Simulation summary

## Y<sub>4</sub>PdGa<sub>12</sub> (Im-3m)
r2SCAN meta-GGA results
volume per atom: 19 Å^3/atom

## BaTeF<sub>6</sub> (C2/m)
r2SCAN meta-GGA results
conduction-band effective mass: 2.10 m_e